Calculated properties

According to HSE06, the In_{Sn}–Ga_{Sn} center in tetragonal rutile SnO2 (charge -1, spin 1/2, about Cs symmetry, nucleus: Sn with 6 O at 2.06 to 2.08 Å, 4.79 Å from the atom with the most spin, mean of 2 alike) (remark: the isotropic part lacks core polarization) has an isotropic ¹¹⁹Sn hyperfine coupling constant A_iso of 10.7 MHz and an anisotropic ¹¹⁹Sn hyperfine coupling constant b (A∥ = a + 2b) of -0.78 MHz.